Computed values

Within r2SCAN, In5Sn [C2/m, no. 12] (remark: without LO-TO splitting) is found to have an ω_max(Γ) of 113 cm^-1. Within HSE06, Co2MnFe [P4/mmm, no. 123] is found to have a cell volume per atom of 12 Å³ per atom. ordered Mg0.5Cd1.5Pd [P6/mmm, no. 191] was studied in PET-OMat-S (machine-learned potential), where its E_form equals -0.2 eV/atom. Within PBEsol, Sr3Ti2ZrO9 [P-3m1, no. 164] (biaxial ε∥ = +2.4%, (0001) plane) (remark: without LO-TO splitting) is found to have an ω_max(Γ) of 803 cm^-1. SrThBr6 [C2/m, no. 12] was studied in rVV10, where its lowest optical phonon frequency at Γ (imaginary shown as negative) equals 24.52 cm^-1. GaSc3AlN5 [P1, no. 1] was studied in PBEsol, where its E_form equals -1.4 eV/atom. MnAlSn [Pnma, no. 62] (biaxial ε∥ = -1.6%, (001) plane) was studied in r2SCAN, where its calculated Eg (direct) equals 0.894 eV. Within LDA, Hf3MoSSe5Te2 [Pm, no. 6] (remark: doubtful: it includes the strain energy of another functional's geometry) is found to have a mixing enthalpy with respect to Pm Mo4SSe5Te2 and Pm Hf4SSe5Te2 of 17.31 meV atom⁻¹. TaPd [P4/mmm, no. 123] was studied in AM05 (remark: without LO-TO splitting), where its ω_max(Γ) equals 188 cm^-1. Sc3InO [Pm-3m] was studied in PBEsol, where its N(E) within ~0.2 eV of EF equals 0.634 states/eV per atom, its modulus of rigidity (Hill average) equals 70.33 GPa, its VRH-averaged elastic modulus E equals 173.4 GPa, its elastic modulus C11 equals 196.5 GPa, its elastic modulus C12 equals 63.87 GPa and its elastic modulus C44 equals 73.14 GPa. HfAgNiAl [P63mc, no. 186] was studied in AM05, where its cell volume per atom equals 16 Å³ per atom. Within HISS, K2AlTlTe4 [I-42m, no. 121] is found to have an orientationally averaged effective hole mass (harmonic average) of 0.634 m0 and a mixing enthalpy with respect to I4/mcm KTlTe2 and I4/mcm KAlTe2 of 5.157 meV atom⁻¹. Within PBEsol, ordered Al0.5In0.5N [P-4m2, no. 115] is found to have a cell volume per atom of 13 Å³ per atom. PdPtNi2GeSi [P4mm] (-2.4% uniaxial strain along [110]) was studied in rVV10, where its cell volume per atom equals 14 Å³ per atom. Within r2SCAN, Zr4Cu3PdAl4 [P2/m] is found to have an E_form of -0.5 eV/atom. BaHfN2 [I-42d, no. 122] was studied in PET-MAD-S 1.6 (machine-learned potential), where its elastic modulus C44 equals 38.76 GPa, its νH equals 0.356, its speed of sound (longitudinal, polycrystalline) equals 4.207 km/s, its aggregate shear-wave velocity VS equals 1.987 km/s and its Debye temperature derived from elastic moduli equals 249.6 K. Within rev-vdW-DF2, Rb2TaSBr5 [I4mm, no. 107] is found to have a cell volume per atom of 32 Å³ per atom. CsAg2Cl3 [Immm, no. 71] (at the lattice parameters of RbAg2Cl3) was studied in GAM (remark: without LO-TO splitting), where its ω_max(Γ) equals 197 cm^-1. Fr2Na3ICl4 [Cm, no. 8] was studied in HSE06, where its E_form equals -1.8 eV/atom. Pt3Cd [R-3m] was studied in r2SCAN, where its lattice constant a equals 5.667 angstrom, its lattice constant c equals 6.924 angstrom, its mass density equals 18.05 g/cm³, its average nearest-neighbour interatomic distance equals 2.829 angstrom and its mean Cd–neighbor distance (12 nearest neighbors) equals 2.831 angstrom. Within PBEsol+DMFT, CrWPt8Pd2 [Fmmm] is found to have a largest local d moment surviving at long times in the paramagnet of 2.095 μB, a max. instantaneous d moment of 2.856 μB and a quasiparticle mass enhancement of 1.761. Within r2SCAN, Mg2ZrO4 [Pbam, no. 55] (remark: without LO-TO splitting) is found to have an ω_max(Γ) of 725 cm^-1. Within rev-vdW-DF2, Rb2KIrBr6 [Fm-3m] is found to have an E_form of -1.4 eV/atom. MgFeNi2C [P4/mmm] was studied in PBEsol, where its magnetic moment equals 0.0 μB/atom.